DFT results

compound	space group	system	theory	remark	result
a vacancy of Sb in free-standing monolayer antimonene (buckled honeycomb)	-	-	rev-vdW-DF2	such values missed their lab check	(0/-1) thermodynamic transition level above the valence band edge 1.12 eV; (0/-1) thermodynamic transition level below the conduction band edge 0.10 eV; ε(0/-1) − E<sub>vac</sub> -3.83 eV
free-standing 2H-MoS<sub>2</sub> monolayer with Ru at the Mo site	-	-	dielectric-dependent range-separated hybrid r²SCAN	such values missed their lab check	(0/-1) thermodynamic transition level above the valence band edge 2.41 eV; (0/-1) thermodynamic transition level below the conduction band edge 0.35 eV; ε(0/-1) − E<sub>vac</sub> -4.25 eV
4H-SiC	-	Cu-for-Si substitution, h configuration on the Si sublattice, M(q = +1) = 2 μ_B, M(q = 0) = 3 μ_B	HISS	the spin is unsure; this method missed its lab check	(+1/0) thermodynamic transition level above the valence band edge 0.16 eV; (+1/0) thermodynamic transition level below the conduction band edge 3.52 eV
monoclinic As<sub>2</sub>Se<sub>3</sub>	P2<sub>1</sub>/c	Ge-for-Se substitution, site 4e (2 × As, mean bond length 2.43 Å)	HSE06	a charge may not be stable	(0/-1) thermodynamic transition level above the valence band edge 1.28 eV; (0/-1) thermodynamic transition level below the conduction band edge 0.78 eV; (-1/-2) thermodynamic transition level above the valence band edge 1.51 eV; (-1/-2) thermodynamic transition level below the conduction band edge 0.55 eV
interstitial Si inside the layer in free-standing monolayer 2H-MoTe2	-	-	HSE06	such values missed their lab check	(+1/0) thermodynamic transition level above the valence band edge -0.14 eV; (+1/0) thermodynamic transition level below the conduction band edge 1.71 eV; ε(+1/0) − E<sub>vac</sub> -5.36 eV
t-ZrO<sub>2</sub>	-	Ir-for-Zr substitution	r²SCAN with HSE06 band edges	spin-orbit coupling matters here, and is left out; less sure for a partly filled d or f shell; an unsure finite-size correction; the host's gap may be too narrow	(+7/+5) thermodynamic transition level above the valence band edge 1.09 eV; (+7/+5) thermodynamic transition level below the conduction band edge 4.62 eV
ordered Hf<sub>0.5</sub>Zr<sub>0.5</sub>O<sub>2</sub>	Pc	C-for-O substitution complexed with an O-site vacancy, ordered alloy, ground-state structure in each charge state	HSE06	its two charges lie on unlike sites or axes; not checked against measurements	(0/-2) thermodynamic transition level above the valence band edge 4.43 eV; pressure coefficient of ε(0/-2) − E<sub>V</sub> 7 meV/GPa; ∂(E<sub>CBM</sub> − ε(0/-2))/∂P 4 meV/GPa
zinc-blende ZnTe	-	C-for-Te substitution	DD-RSH-CAM	spin-orbit coupling matters here, and is left out	(0/-1) thermodynamic transition level above the valence band edge 0.11 eV; (0/-1) thermodynamic transition level below the conduction band edge 2.69 eV; (-1/-2) thermodynamic transition level above the valence band edge 0.74 eV; (-1/-2) thermodynamic transition level below the conduction band edge 2.07 eV